| Compound | Case | Method | Remark | Result |
|---|---|---|---|---|
| MFM capacitor at V = 0 (film: Pca21 Hf₀.₅Zr₀.₅O₂ (001), both electrodes: TiN (111) with Ti termination) | 8 cation planes thick, ordered alloy, at -2% biaxial strain, rock-salt TiN strained to fit the film, abrupt single-domain model, polarization counted from cubic fluorite | PBEsol with a finer k-mesh on r²SCAN+rVV10 geometries | the same calculation in r2SCAN+rVV10 missed its lab check; includes any change in the interface's bonding | n-type SBH difference between polarization states (away from minus toward the electrode) 0.33 eV |
| (0001)-oriented wurtzite AlN between short-circuited nitrogen-terminated VN(111) electrodes | 8 cation layers, mismatch taken up by straining the rock-salt VN, abrupt interfaces, no domain walls | RPBE on r²SCAN+rVV10 geometries | the same calculation in r2SCAN+rVV10 missed its lab check; the electrode is strained by up to 5.6%; an electrode reconstructed; includes any change in the interface's bonding | n-type SBH difference between polarization states (away from minus toward the electrode) -0.48 eV |
| MFM capacitor at V = 0 (film: Pca21 Hf₀.₅Zr₀.₅O₂ (001), both electrodes: NbN (111) with N termination) | 8 cation layers, ordered alloy, rock-salt NbN strained to match the film, abrupt interfaces, single domain, polarization referenced to cubic fluorite | PBEsol on r²SCAN+rVV10 geometries | the same calculation in r2SCAN+rVV10 missed its lab check; an electrode reconstructed; includes any change in the interface's bonding | n-type SBH difference between polarization states (away from minus toward the electrode) -1.28 eV |
| a shorted capacitor of tetragonal (P4mm) PbTiO3 (001) between Pt(001) electrodes | 17 cation planes thick, ending in TiO2, fcc Pt strained to fit the film, abrupt single-domain model, with Zr in place of all the outermost cations at its top interface, at the top electrode | r²SCAN+rVV10 | this method missed its lab check; a band edge is near the Fermi level in r2SCAN+rVV10, so carriers may spill into the film; includes any change in the interface's bonding | n-type SBH difference between polarization states (away from minus toward the electrode) -1.31 eV; n-type SBH difference between polarization states (away from minus toward the electrode, scaled to large film thickness) -1.24 eV; effective screening length λ_eff -0.060 Å |
| polar Pca2_1 Hf₀.₅Zr₀.₅O₂(001) slab between the (110) faces of two molybdenum electrodes shorted together | 8 cation planes thick, ordered alloy, bcc Mo strained to fit the film, abrupt single-domain model, polarization counted from cubic fluorite, with Al in place of all the outermost cations and 1/2 O removed for each outermost cation at its top interface, at the bottom electrode | PBEsol with a finer k-mesh on r²SCAN+rVV10 geometries | the same calculation in r2SCAN+rVV10 missed its lab check; includes any change in the interface's bonding | n-type SBH difference between polarization states (away from minus toward the electrode) 0.10 eV |
| a shorted capacitor of wurtzite Al0.67Sc0.33N (0001) between Re(0001) electrodes | 8 cation planes thick, ordered alloy with zigzag chains of the rarer cation, hcp Re strained to fit the film, abrupt single-domain model | PBEsol with a finer k-mesh on r²SCAN+rVV10 geometries | the same calculation in r2SCAN+rVV10 missed its lab check; includes any change in the interface's bonding | n-type SBH difference between polarization states (away from minus toward the electrode) -0.10 eV |
| a shorted capacitor of tetragonal (P4mm) PbTiO3 (001) between Ag(001) electrodes | 17 cation planes thick, ending in PbO, fcc Ag strained to fit the film, abrupt single-domain model | PBEsol with a finer k-mesh on r²SCAN+rVV10 geometries | the same calculation in r2SCAN+rVV10 missed its lab check; the electrode is strained by up to 5.0%; sensitive to the k-mesh; a band edge is near the Fermi level in r2SCAN+rVV10, so carriers may spill into the film; includes any change in the interface's bonding | n-type SBH difference between polarization states (away from minus toward the electrode) 1.40 eV |
| ferroelectric orthorhombic (Pca2_1) HfO₂(111) sandwiched between short-circuited Cu(111) electrodes | single-domain film of 6 cation layers, sharp interfaces, fcc Cu electrodes strained to the film lattice, P relative to cubic fluorite | RPBE on r²SCAN+rVV10 geometries | the same calculation in r2SCAN+rVV10 missed its lab check; the electrode is strained by up to 6.2%; an electrode reconstructed; includes any change in the interface's bonding | n-type SBH difference between polarization states (away from minus toward the electrode) 0.15 eV |
| short-circuited Cu/PbTiO₃/Cu heterostructure (tetragonal P4mm film, all layers (001)-oriented) | 17 cation planes thick, ending in PbO, fcc Cu strained to fit the film, abrupt single-domain model | LDA on r²SCAN+rVV10 geometries | the same calculation in r2SCAN+rVV10 missed its lab check; the electrode is strained by up to 8.7%; a band edge is near the Fermi level in r2SCAN+rVV10, so carriers may spill into the film; includes any change in the interface's bonding | n-type SBH difference between polarization states (away from minus toward the electrode) 1.04 eV |
| tetragonal (P4mm) KNbO₃(001) sandwiched between RuO₂-terminated SrRuO₃(001) electrodes under short-circuit conditions | 17-cation-layer film, KO termination, SrRuO₃ (cubic perovskite) strained to the film lattice, abrupt monodomain model | PBEsol on r²SCAN+rVV10 geometries | the same calculation in r2SCAN+rVV10 missed its lab check; sensitive to spin; a band edge may be pinned at the Fermi level; includes any change in the interface's bonding | n-type SBH difference between polarization states (away from minus toward the electrode) 0.83 eV |
| polar Pca2_1 Hf₀.₅Zr₀.₅O₂(001) slab between the (110) faces of two tungsten electrodes shorted together | 6 cation layers, ordered cation arrangement, mismatch taken up by straining the bcc W, abrupt interfaces, no domain walls, P = 0 taken at cubic fluorite | r²SCAN+rVV10 | this method missed its lab check; the film is so thin that its interfaces distort its middle; includes any change in the interface's bonding | n-type SBH difference between polarization states (away from minus toward the electrode) -0.25 eV; n-type SBH difference between polarization states (away from minus toward the electrode, scaled to large film thickness) -0.23 eV; effective screening length λ_eff -0.018 Å |
| a shorted capacitor of polar (Pca21) Hf0.5Zr0.5O2 (001) on W(110) and under Mo(110) | 8 cation planes thick, ordered alloy, bcc W and bcc Mo strained to fit the film, abrupt single-domain model, polarization counted from cubic fluorite, at the bottom electrode | PBEsol with a finer k-mesh on r²SCAN+rVV10 geometries | the same calculation in r2SCAN+rVV10 missed its lab check; sensitive to the k-mesh; includes any change in the interface's bonding | n-type SBH difference between polarization states (away from minus toward the electrode) -0.30 eV |
| tetragonal (P4mm) BaTiO₃(001) sandwiched between RuO₂-terminated SrRuO₃(001) electrodes under short-circuit conditions | 25-cation-layer film, BaO termination, SrRuO₃ (cubic perovskite) strained to the film lattice, abrupt monodomain model | LDA on r²SCAN+rVV10 geometries | the same calculation in r2SCAN+rVV10 missed its lab check; sensitive to spin; a band edge is near the Fermi level in r2SCAN+rVV10, so carriers may spill into the film; includes any change in the interface's bonding | n-type SBH difference between polarization states (away from minus toward the electrode) 0.81 eV |
| a shorted capacitor of wurtzite AlN (0001) between SrO-ended SrNbO3(001) electrodes | 8 cation planes thick, cubic perovskite SrNbO3 strained to fit the film, abrupt single-domain model | PBEsol with a finer k-mesh on r²SCAN+rVV10 geometries | the same calculation in r2SCAN+rVV10 missed its lab check; the electrode is strained by up to 5.7%; an electrode reconstructed; sensitive to spin; includes any change in the interface's bonding | n-type SBH difference between polarization states (away from minus toward the electrode) 2.92 eV |
| polar Pca2_1 Hf₀.₅Zr₀.₅O₂(111) slab between the (0001) faces of two ruthenium electrodes shorted together | 6 cation planes thick, ordered alloy, hcp Ru strained to fit the film, abrupt single-domain model, polarization counted from cubic fluorite, with 1/2 O removed and 1/2 F added for each outermost cation at its top interface, at the top electrode | RPBE on r²SCAN+rVV10 geometries | the same calculation in r2SCAN+rVV10 missed its lab check; includes any change in the interface's bonding | n-type SBH difference between polarization states (away from minus toward the electrode) -0.27 eV |
| tetragonal (P4mm) PbZr₀.₅Ti₀.₅O₃(001) sandwiched between NbO₂-terminated SrNbO₃(001) electrodes under short-circuit conditions | 17 cation planes thick, ending in PbO, ordered alloy, cubic perovskite SrNbO3 strained to fit the film, abrupt single-domain model | r²SCAN+rVV10 | this method missed its lab check; sensitive to spin; carriers spilled into the film in r2SCAN+rVV10, so barriers and fields reflect a pinned band edge, not the interface; includes any change in the interface's bonding | n-type SBH difference between polarization states (away from minus toward the electrode) 0.47 eV; n-type SBH difference between polarization states (away from minus toward the electrode, scaled to large film thickness) 0.50 eV; effective screening length λ_eff 0.026 Å |
| wurtzite-phase AlN (0001) layer between two grounded Hf (0001) contacts | 8 cation planes thick, hcp Hf strained to fit the film, single domain | LDA on r²SCAN+rVV10 geometries | the same calculation in r2SCAN+rVV10 missed its lab check; an interface reacted; includes any change in the interface's bonding | n-type SBH difference between polarization states (away from minus toward the electrode) -0.39 eV |
| a shorted capacitor of wurtzite Al0.67Sc0.33N (0001) between Pt(111) electrodes | 16 cation planes thick, ordered alloy with zigzag chains of the rarer cation, fcc Pt strained to fit the film, abrupt single-domain model | r²SCAN+rVV10 | this method missed its lab check; includes any change in the interface's bonding | n-type SBH difference between polarization states (away from minus toward the electrode) -0.33 eV; n-type SBH difference between polarization states (away from minus toward the electrode, scaled to large film thickness) -0.32 eV; effective screening length λ_eff -0.013 Å |
| a shorted capacitor of tetragonal (P4mm) PbTiO3 (001) between RuO2-ended SrRuO3(001) electrodes | 21 cation planes thick, ending in PbO, cubic perovskite SrRuO3 strained to fit the film, abrupt single-domain model | PBEsol with a finer k-mesh on r²SCAN+rVV10 geometries | the same calculation in r2SCAN+rVV10 missed its lab check; carriers spilled into the film in r2SCAN+rVV10, so barriers and fields reflect a pinned band edge, not the interface; includes any change in the interface's bonding | n-type SBH difference between polarization states (away from minus toward the electrode) 1.15 eV |
| MFM capacitor at V = 0 (film: Pca21 Hf₀.₅Zr₀.₅O₂ (001), both electrodes: IrO₂ (100) with O termination) | 8 cation planes thick, ordered alloy, rutile IrO2 strained to fit the film, abrupt single-domain model, polarization counted from cubic fluorite | RPBE on r²SCAN+rVV10 geometries | the same calculation in r2SCAN+rVV10 missed its lab check; includes any change in the interface's bonding | n-type SBH difference between polarization states (away from minus toward the electrode) 1.62 eV |
| MFM capacitor of tetragonal (P4mm) PbTiO₃ (001) with its VN(001) top and bottom electrodes shorted | 17 cation planes thick, ending in PbO, rock-salt VN strained to fit the film, abrupt single-domain model | RPBE on r²SCAN+rVV10 geometries | the same calculation in r2SCAN+rVV10 missed its lab check; the electrode is strained by up to 5.3%; carriers spilled into the film in r2SCAN+rVV10, so barriers and fields reflect a pinned band edge, not the interface; includes any change in the interface's bonding | n-type SBH difference between polarization states (away from minus toward the electrode) -0.06 eV |
| MFM capacitor at V = 0 (film: Pca21 ZrO₂ (001), both electrodes: WN (0001) with N termination) | monodomain ferroelectric 8 cation layers thick, NiAs-phase WN strained to be commensurate with it, sharp interfaces, zero of polarization at cubic fluorite | PBEsol on r²SCAN+rVV10 geometries | the same calculation in r2SCAN+rVV10 missed its lab check; the electrode is strained by up to 6.8%; an electrode reconstructed; includes any change in the interface's bonding | n-type SBH difference between polarization states (away from minus toward the electrode) -1.53 eV |
| a shorted capacitor of polar (Pca21) HfO2 (001) between V(110) electrodes | 8 cation planes thick, bcc V strained to fit the film, abrupt single-domain model, polarization counted from cubic fluorite | PBEsol on r²SCAN+rVV10 geometries | the same calculation in r2SCAN+rVV10 missed its lab check; includes any change in the interface's bonding | n-type SBH difference between polarization states (away from minus toward the electrode) 0.28 eV |
| wurtzite GaN(0001) slab between two RhAl(110) contacts held at equal potential | 8 cation layers thick, CsCl-type RhAl strained to match the film, abrupt interfaces, single domain | PBEsol with a finer k-mesh on r²SCAN+rVV10 geometries | the same calculation in r2SCAN+rVV10 missed its lab check; the electrode is strained by up to 7.4%; includes any change in the interface's bonding | n-type SBH difference between polarization states (away from minus toward the electrode) -0.69 eV |